Simulation summary

Q: What does rev-vdW-DF2//r²SCAN+rVV10 give for the reaction acetone → acetone* (bound by its C and its O, with one of the surface's OH pulled off it and onto the C in the product's settled form) on a-Al<sub>2</sub>O<sub>3</sub> with an OH site density of 7.2 sites/nm² (A = 1.11 nm² per cell) (remark: r2SCAN+rVV10 missed its lab check on barriers; a lower path may exist; includes a surface proton's move; one patch of a glass that a learned potential made; the slab has a lower form)?
A: The E<sub>a</sub> from the adsorbed state is 1.11 eV.

Task: estimate the rev-vdW-DF2//r²SCAN+rVV10 result for the reaction Si(NCO)4 → SiC4N4O4(CH3)* (in which the surface's Si-C bond parts, with what it took from the surface in brackets) on methylated amorphous SiO<sub>2</sub> as a model for SiOCH, with 2.8 Si–CH<sub>3</sub> nm⁻² and 1.4 OH nm⁻² (A = 1.45 nm² per cell) (remark: r2SCAN+rVV10 missed its lab check on barriers; one patch of a glass that a learned potential made; the slab may have a lower form).
Answer: E<sub>a</sub> from the adsorbed state 2.61 eV and transition-state energy referenced to the reactants at infinite separation 1.90 eV

Q: What does HSE06-D3(BJ)//r²SCAN+rVV10 give for the reaction Hf(NEtMe)4 → Hf(NEtMe)3* + NEtMe* (opening one of the surface's Si-Si bonds; Hf(NEtMe)4 = tetrakis(ethylmethylamido)hafnium) on Si(100)-2×1:Cl, with a single Cl on every dimer atom (A = 1.18 nm² per cell) (remark: r2SCAN+rVV10 missed its lab check on barriers; a higher saddle may lie on the way; a lower path may exist; an electron probably moves on adsorption; crowded by its periodic images)?
A: The E<sub>a</sub> from the adsorbed state is 3.10 eV.

Task: estimate the optB88-vdW//r²SCAN+rVV10 result for the reaction MoF6 → MoF6* (in which the surface's Si-Ge bond parts) on Si<sub>0.5</sub>Ge<sub>0.5</sub>(100) whose mixed Si-Ge dimers bear OH on Si and H on Ge, on alternating sides of the row (A = 1.22 nm² per cell) (remark: r2SCAN+rVV10 missed its lab check on barriers; a spin crossing wasn't calculated; an electron probably moves on adsorption; its electronic state is in doubt; one random arrangement of the alloy; the path was followed in a higher electronic state).
Answer: E<sub>a</sub> from the adsorbed state 0.72 eV

Task: estimate the rev-vdW-DF2//r²SCAN+rVV10 result for the reaction Ru(EtCp)(NC4H4) → Ru(EtCp)* + NC4H4* (Ru(EtCp)(NC4H4) = (ethylcyclopentadienyl)(pyrrolyl)ruthenium) on bare TaN(100), cubic phase, distorted (A = 1.54 nm² per cell) (remark: r2SCAN+rVV10 missed its lab check on barriers; a higher saddle may lie on the way; a structure isn't fully relaxed; its electronic state is in doubt; the adsorbed molecule has a nearly broken bond; the ideal slab's distortion is peculiar to this cell).
Answer: E<sub>a</sub> from the adsorbed state 0.39 eV

Task: estimate the optB88-vdW//r²SCAN+rVV10 result for the reaction Mo(cht)(CO)3 → Mo(cht)(CO)2* + CO* (Mo(cht)(CO)3 = tricarbonyl(cycloheptatriene)molybdenum) on clean Co(0001) (A = 0.84 nm² per cell) (remark: r2SCAN+rVV10 missed its lab check on barriers).
Answer: E<sub>a</sub> from the adsorbed state 0.19 eV and transition-state energy referenced to the reactants at infinite separation -2.26 eV

Q: What does optB88-vdW//r²SCAN+rVV10 give for the reaction [C6H5O3P]H* + MoCl5 → [C6H5O3P]MoCl4* + HCl at a full inhibitor layer of phenylphosphonic acid (bound by PhPO3H2 → PC6H6O3* + ½ H2; 2.0 per nm²) on clean W(110) (A = 1.48 nm² per cell) (remark: not checked against measurements; the adsorbed precursor is ionized, so this holds only at about one per cell)?
A: The E<sub>a</sub> from the adsorbed state is 0.65 eV.

Q: What does rev-vdW-DF2//r²SCAN+rVV10 give for the reaction Ru(EtCp)* + H2 → RuH* + EtCpH on amorphous Si3N4 with 4.3 NH2 and 4.3 NH per nm², carrying the product of N-H* + Ru(EtCp)(NC4H4) → N-Ru(EtCp)* + pyrrole (A = 1.16 nm² per cell) (remark: not checked against measurements; a lower path may exist; its edge-sharing tetrahedra may be unusually reactive; one patch of a glass that a learned potential made; the precursor's own reaction is doubtful; the saddle covers only part of the step; the slab has a lower form)?
A: The E<sub>a</sub> from the adsorbed state is 0.84 eV and the transition-state energy referenced to the reactants at infinite separation is 0.73 eV.